First-principles data

formula & space group & functional & remark & result \\
\hline
Pb5SnS6 & C2/m & WC & - & V/N 26 Å³/atom \\
tetra-auricupride (AuCu) & - & TASK & - & DOS within ~0.2 eV of E_F 0.271 states/eV per atom; average band velocity magnitude at E_F 10.55 10⁵ m/s \\
La4Zn4Ge2InSn & Imm2 & HSE12s & doubtful: the cell and its end members may not have kept one structure & E_mix (ref. La2Zn2GeSn and La2Zn2GeIn, both P-6m2) 2.694 meV/atom \\
Fr5CuO2Te & P4/mmm & PBEsol & - & ΔE_f -1.0 eV atom⁻¹ \\